Calculated properties

| Formula | Symmetry | Case | Theory | WF [eV] |
|---|---|---|---|---|
| cubic Nb-Pd compound Nb3Pd | Pm-3n, #223 | (100) slab | r²SCAN | 4.09 |
| cubic Pd3Ag2S (palladium silver sulfide) | P4_132, #213 | (310) slab | r²SCAN | 4.79 |
| Ba3Pt4Bi4 | Immm | (110) surface | r²SCAN | 3.58 |
| Ag3Au3In | P63/m | (12-30) surface | r²SCAN | 4.57 |
| orthorhombic Ho-Ni-Al compound HoNi2Al5 | Immm, #71 | (103) slab, no spin | r²SCAN | 4.34 |
| orthorhombic ScRhSi2 (scandium rhodium silicide) | Pnma, #62 | (010) slab | r²SCAN | 4.30 |
| tetragonal Ac2InTe (actinium indium telluride) | P4/mmm, #123 | (110) slab | r²SCAN | 3.23 |
| orthorhombic Th-Cu-Sn compound Th2Cu2Sn | Cmmm, #65 | (010) slab | r²SCAN | 4.24 |
| YIr3 | R-3m | (10-14) surface | r²SCAN | 3.67 |
| rhombohedral Nb-Zn compound Nb6Zn7 | R-3m, #166 | (01-12) slab | r²SCAN | 4.22 |
| Y3Se2 | Pnma | (001) surface | r²SCAN | 3.01 |
| cubic Li-W-Ru compound LiWRu2 | Fm-3m, #225 | (110) slab | r²SCAN | 4.36 |
| hexagonal Hf-Ga-Sn compound Hf5GaSn3 | P6_3/mcm, #193 | (11-22) slab | r²SCAN | 4.12 |
| cubic Co2MnGe (cobalt manganese germanide) | Fm-3m, #225 | (210) slab | RPBE | 4.14 |
| cubic Pt-Cd compound Pt3Cd | Pm-3m, #221 | (110) slab | r²SCAN | 4.86 |
| V6SiSb | Pm-3 | (111) surface | r²SCAN | 4.02 |